DFT results

hexagonal Rb3Sb (P63/mmc), -3% uniaxial strain along [1-100] by revPBE+D3 -> lowest q = 0 optical phonon frequency ν_opt (minus sign if imaginary) 31.64 cm⁻¹
rhombohedral ordered HgSe₀.₄Te₀.₆ (R3m, No. 160), +3% biaxial strain in (001), no Poisson relaxation by SevenNet-l3i5 (machine-learned potential) -> lowest q = 0 optical phonon frequency ν_opt (minus sign if imaginary) 16.56 cm⁻¹
rhombohedral HgPbTe₂ (R-3m, No. 166) by PET-OMat-S (machine-learned potential) -> lowest q = 0 optical phonon frequency ν_opt (minus sign if imaginary) 26.07 cm⁻¹
Ga2PAs (P3m1), on the lattice of In2PAs by SevenNet-0 (machine-learned potential) -> lowest q = 0 optical phonon frequency ν_opt (minus sign if imaginary) 52.74 cm⁻¹
orthorhombic germanium carbide (Pnnm, No. 58) by SevenNet-l3i5 (machine-learned potential) -> lowest q = 0 optical phonon frequency ν_opt (minus sign if imaginary) 109.0 cm⁻¹
orthorhombic CdSeTeZn (Pmm2, No. 25), -2% biaxial strain parallel to (001) by PET-MAD-S 1.6 (machine-learned potential) -> lowest q = 0 optical phonon frequency ν_opt (minus sign if imaginary) 48.36 cm⁻¹
orthorhombic hafnium silicate (Cmmm, No. 65), +2.4% biaxial strain in (001), no Poisson relaxation by PBE -> lowest q = 0 optical phonon frequency ν_opt (minus sign if imaginary) 163.5 cm⁻¹
orthorhombic ordered W₀.₅Mo₀.₅Te₂ (Pmmn, No. 59), -0.75% [001] uniaxial strain by rVV10 -> lowest q = 0 optical phonon frequency ν_opt (minus sign if imaginary) 21.81 cm⁻¹
orthorhombic ordered CuGa₀.₅Al₁.₅ (Pmmm, No. 47) by PET-OMat-S (machine-learned potential) -> lowest q = 0 optical phonon frequency ν_opt (minus sign if imaginary) -52.76 cm⁻¹
tetragonal ordered W₀.₇₅Mo₀.₂₅O₃ (P4, No. 75), +0.75% biaxial strain parallel to (001) by PBE -> lowest q = 0 optical phonon frequency ν_opt (minus sign if imaginary) -287.2 cm⁻¹
O3-NaCrO2 (R-3m), -3% uniaxial strain along [1-100] by MACE-MPA-0+D3(BJ) (machine-learned potential) (remark: not the ground state) -> lowest q = 0 optical phonon frequency ν_opt (minus sign if imaginary) 184.3 cm⁻¹
tetragonal ordered Cd₀.₅Zn₀.₅O (P-4m2, No. 115), +1.5% axial strain along [100] at fixed cross-section by PBEsol -> lowest q = 0 optical phonon frequency ν_opt (minus sign if imaginary) 95.33 cm⁻¹